DFT results

Q: What does r2SCAN give for La2PdAu3Sn2 (P3m1)?
A: The (ρλ)_max (worst transport axis) is 42.3 ×10⁻¹⁶ Ω m².

Q: What does r2SCAN give for Y2CoNi3As4 (P-4m2, no. 115)?
A: The (ρλ)_max (worst transport axis) is 33.3 ×10⁻¹⁶ Ω m² and the transport spin polarisation is 33 %.

Q: What does r2SCAN give for Sc3PtO (Cmcm)?
A: The (ρλ)_max (worst transport axis) is 39.4 ×10⁻¹⁶ Ω m².

Task: estimate the r2SCAN result for HoGa (Cmcm).
Answer: (ρλ)_max (worst transport axis) 29.2 ×10⁻¹⁶ Ω m² and transport spin polarisation 36 %

Task: estimate the r2SCAN result for ordered Sc7Zr0.5Ti0.5 (Amm2, no. 38).
Answer: (ρλ)_max (worst transport axis) 35.0 ×10⁻¹⁶ Ω m² and transport spin polarisation 30 %

Task: estimate the r2SCAN result for MgPtSn2 (Cmcm, no. 63).
Answer: (ρλ)_max (worst transport axis) 21.3 ×10⁻¹⁶ Ω m²

Q: What does r2SCAN give for Cr2NiIr (P4/mmm, no. 123)?
A: The (ρλ)_max (worst transport axis) is 9.18 ×10⁻¹⁶ Ω m².

Q: What does r2SCAN+rVV10 give for La2PSe (Pmmn, no. 59)?
A: The (ρλ)_max (worst transport axis) is 32.2 ×10⁻¹⁶ Ω m².

Task: estimate the r2SCAN result for Sc4Pd9Al24 (P-1).
Answer: (ρλ)_max (worst transport axis) 51.8 ×10⁻¹⁶ Ω m²

Task: estimate the r2SCAN result for IrZnB (P2_1/m, no. 11).
Answer: (ρλ)_max (worst transport axis) 29.7 ×10⁻¹⁶ Ω m²

Task: estimate the r2SCAN+rVV10 result for Y3MgC3 (Pmma, no. 51).
Answer: (ρλ)_max (worst transport axis) 55.9 ×10⁻¹⁶ Ω m²

Task: estimate the r2SCAN result for ZrRhGa5 (P4/mmm, no. 123).
Answer: (ρλ)_max (worst transport axis) 24.9 ×10⁻¹⁶ Ω m²